Computed values

K4Tb3HoS8 in R-3m, rhombohedral was studied in r2SCAN+rVV10, where its electron effective mass equals 0.58 electron masses.